Calculated properties

At the r2SCAN level, a neutral magnesium vacancy (11-fold site) in hexagonal BaMg₆Ag₄ (P6̄m2) (simulation box of 33 atoms) shows a density of states within about 0.4 eV of the Fermi level of 0.500 states/eV per atom.
At the r2SCAN level, a neutral indium vacancy in tetragonal Ta₂Ru₃In (P4/mmm) (simulation box of 24 atoms) shows a density of states within about 0.4 eV of the Fermi level of 0.568 states/eV per atom.
At the SOGGA level, a substitutional lead impurity at the germanium site (site 1 of 3) in tetragonal La₂Cu₃GaGe₄ (P4̄m2) (1-in-16 replacement) shows a density of states within about 0.4 eV of the Fermi level of 0.277 states/eV per atom.
At the HSE06 level, a substitutional gold impurity at the iridium site in Cu3Au-type TaIr₃ (1-in-24 replacement) shows a density of states within about 0.4 eV of the Fermi level of 0.263 states/eV per atom.
According to PBEsol, a substitutional lanthanum impurity at the barium site in trigonal BaMgAu₂Al₂ (P3̄m1) (1-in-9 replacement) has a density of states within about 0.4 eV of the Fermi level of 0.472 states/eV per atom.
According to optB86b-vdW, a substitutional molybdenum impurity at the vanadium site (site 1 of 3) in monoclinic V₅Al (C2/m) (1-in-20 replacement) has a density of states within about 0.4 eV of the Fermi level of 1.117 states/eV per atom.
According to HSE06, a neutral selenium vacancy in tetragonal Pd₃NiSe₄ (P4₂/m) (simulation box of 32 atoms) (remark: doubtful: the average over energy may be far from the value at the Fermi level itself, and can even change the other way) has a density of states within about 0.4 eV of the Fermi level of 0.135 states/eV per atom.
At the r²SCAN+SOC level, CaMg2Au2 (P4/mmm) shows a density of states within about 0.4 eV of the Fermi level of 0.420 states/eV per atom.